When monolayer GeS stacked on monolayer HfSe₃ is calculated with r2SCAN+rVV10 with HSE06 band edges, the conduction band lineup (top layer measured from the bottom layer) is 1.52 eV.
When a cubic RbMnF₃(111)/orthorhombic SrCO₃(001) stack is calculated with r2SCAN+rVV10, the ideal work of separation is 0.843 J/m^2, the minimum atom–atom distance between film and substrate is 2.02 Å and the interfacial dipole energy is 2.01 eV.
When a cubic TiN(100)/rhombohedral KLaS₂(101̄4) stack is calculated with r2SCAN+rVV10, the minimum atom–atom distance between film and substrate is 2.71 Å and the interfacial dipole energy is 0.336 eV.
We ran DFT (r2SCAN) on the GaAuZr (0001) surface (P6̄m2) and found that its work function φ is 2.90 eV.
When orthorhombic SiSe₂(110) on top of cubic KNiF₃(100) is calculated with r2SCAN+rVV10 with HSE06 band edges, the valence band lineup (film measured from the substrate) is 1.29 eV and the conduction band lineup (film measured from the substrate) is -2.30 eV.
We ran r2SCAN+rVV10 on a rhombohedral MoB₂(011̄2)/cubic HfC(100) stack and found that its ideal work of separation is 2.57 J/m^2, its minimum atom–atom distance between film and substrate is 1.64 Å and its contact potential is 0.274 eV.
When Immm RbO(011) on P63/mmc WSe2(0001) is calculated with r2SCAN+rVV10 with HSE06 band edges, the valence band lineup (film measured from the substrate) is 0.378 eV and the conduction band lineup (film measured from the substrate) is 2.46 eV.
We ran a dielectric-dependent hybrid + SOC on the LaGa₀.₅Sc₀.₅O₃–YLuO₃ heterointerface, strained to BaTiO₃ (001) (remark: this method failed a lab check: barrier for electrons) and found that its conduction band lineup (second layer measured from the first layer) is 0.337 eV.